Simulation summary

orthorhombic Ti$_{5}$CaO$_{11}$ (Pnma)
functional: r2SCAN with the gap of HSE06, with independent particles
film's extinction coefficient k at 532 nm: 0.00
film's refractive index n at 532 nm: 2.25